Calculated properties

We ran r2SCAN+rVV10//rev-vdW-DF2 on H₂* dissociation to 2 H* on C₆H₆/Mo(321) at a coverage of 1.8 C₆H₆/nm² (periodic surface cell of 1.67 square nanometres) (remark: the same calculation in rev-vdW-DF2 missed its lab check on clean surfaces' barriers; it may split as it lands) and found that its transition-state energy relative to the adsorbed reactant is 0.00 eV.

When the TS of the protolysis InF₃(g) + CH₃C(O)OH(g) → In(CH₃C(O)O)F₂(g) + HF(g) (on the S = 0 spin surface) is calculated with ωB97X-D3(BJ), the imaginary-mode wavenumber (magnitude) is 151 cm-1 and the sum of Hirshfeld atomic charges Σq over the fragment from reactant 1 is 0.00 e.

We ran HSE06 on an Al atom (bonded to 4 O at 1.74 to 2.15 Å and 1 S at 2.35 Å; bonded to the added S; 3.3 Å into the amorphous Al2O3 from the interface) at an O vacancy with added S (charge +2; 5.6 Å into the amorphous Al2O3 from the interface) in a stack of amorphous Al₂O₃ film on amorphous InGaZnO₄ (remark: one small model of the interface; includes a wider rearrangement of the stack) and found that its IAO partial charge on Al in the ground state is 1.17 e.

We ran DD-PBE0 on HSE06 geometries on a defect pair of an As substitutional on N and a Fe substitutional on Ga in wurtzite gallium nitride (P6₃mc, No. 186) (charge +2, spin 5/2, about Cs symmetry, nucleus: Ga with 4 N at 1.93 to 1.96 Å, 3.29 Å from the atom with the most spin, mean of 2 alike) (remark: a state with opposed spins is lower; not HSE06's ground state) and found that its nuclear quadrupole coupling constant (NQCC) of gallium-69 is -8.44 MHz and its Voronoi atomic spin population ρ is 0.010 electrons.